At the ωB97M-V/SMD//B3LYP-D4 level, the aqueous cleavage of the Zn-O bond of Zn(OH)(H2O)2-OZn(OH)(H2O)2 (a cluster model of an oxide of In, Ga, Zn or Sn, such as IGZO or ITO) by HCl (3 further explicit waters, etchant at 1 mol/L, its parts already together, a path on which the metal first binds the new group) (remark: this method missed its lab check; includes the metal's uptake of water; the metal may hold too few waters; forms with a further bridge, which can be much lower, were left out) shows a Gibbs energy of the reactant complex relative to the separated reactants (25 °C) of -64.3 kJ/mol, a Gibbs energy of the first transition state relative to the separated reactants (Zn-Cl forms and Zn-O breaks, 25 °C) of -54.1 kJ/mol, a Gibbs energy of the intermediate relative to the separated reactants (with the bond whole and a new group other than water on the metal, 25 °C) of -90.5 kJ/mol, a Gibbs energy of the second transition state relative to the separated reactants (Zn-O forms and Zn-O breaks, 25 °C) of -46.0 kJ/mol and a Gibbs energy of the product complex relative to the separated reactants (25 °C) of -72.5 kJ/mol.